DFT results

[HSE06] triclinic Sr4Zr3PbO12 in P-1: calculated band gap = 3.89 eV